First-principles data

With HSE06, we obtain for Mg$_{7}$Zn$_{2}$Fe$_{21}$O$_{39}$N (Cm) a calculated minimum direct band gap of 2.55 eV.
Calculations on intermetallic V$_{4}$MnFe$_{3}$ (Im$\bar{3}$m) with r²SCAN yield a magnetization M of 0.32 μB/atom.
With r2SCAN+U, we obtain for the aluminum vanadium fluoride AlV$_{2}$F$_{9}$ (P$\bar{3}$m1) (remark: the magnetic order is undecided) a magnetization M of 0.00 μB/atom.
With r²SCAN, we obtain for the mercury gallium telluride HgGaTe$_{2}$ (R$\bar{3}$m) a magnetization M of 0.00 μB/atom.
With r²SCAN, we obtain for intermetallic Zr$_{2}$Zn$_{2}$Sn (Pmmm) a volumetric mass density of 7.55 g/cm³, a signed distance to the hull of all other phases (positive above) of 73 meV per atom, a cohesive energy of the solid of 3.93 eV/atom and a density of states at the Fermi level of 0.44 per eV per atom.
With r²SCAN, we obtain for NaCaCd2GeBi (P21/m) a V/N of 25.6 A^3/atom.
With G₀W₀@r2SCAN (with r2SCAN's spin-orbit coupling added), we obtain for GaAlTeS (R3m) a calculated smallest direct gap from G0W0 with spin-orbit coupling of 1.75 eV and a calculated G₀W₀+SOC gap difference E$_{g}$(direct) − E$_{g}$(fundamental) of 0.35 eV.
With r2SCAN+rVV10, we obtain for ordered Sn$_{0.75}$Ge$_{0.25}$Te (R3m) a formation energy from the elements of -0.21 eV/atom.
Calculations on TiCu3P2 (P4/mmm) with r2SCAN+rVV10 (remark: the magnetic order is undecided) yield a magnetization M of 0.00 μB/atom.
Calculations on SiB$_{2}$CS$_{2}$ (P3m1) with r2SCAN+rVV10 yield a volumetric mass density of 2.76 g/cm³, a signed distance to the hull of all other phases (positive above) of 30 meV per atom and a cohesive energy of the solid of 5.64 eV/atom.
With r²SCAN, we obtain for the gallium aluminum sulfide GaAlS$_{3}$ (Cc) a volumetric mass density of 2.92 g/cm³, a signed distance to the hull of all other phases (positive above) of 10 meV per atom and a cohesive energy of the solid of 4.08 eV/atom.
With r2SCAN+rVV10, we obtain for the titanium vanadium sulfide TiV$_{2}$S$_{7}$ (P$\bar{1}$) a volumetric mass density of 3.37 g/cm³, a signed distance to the hull of all other phases (positive above) of 23 meV per atom, a cohesive energy of the solid of 4.71 eV/atom and a density of states at the Fermi level of 0.12 per eV per atom.
Calculations on the palladium tantalum oxide PdTa$_{2}$O$_{7}$ (P2$_{1}$2$_{1}$2) with r2SCAN+rVV10 yield a magnetization M of 0.00 μB/atom.
With r2SCAN+U, we obtain for the manganese zirconium oxide MnZrO$_{3}$ (Ibca) a shear modulus G of 64 GPa and a Young's modulus E of 170 GPa.
With r²SCAN, we obtain for the (110) face of iron nitride FeN (P4$_{2}$/mnm) a surface formation energy of 1.98 J/m2.
Calculations on the yttrium nickel fluoride YNi$_{2}$F$_{7}$ (Pnma) with r2SCAN+U yield a V/N of 11.8 A^3/atom.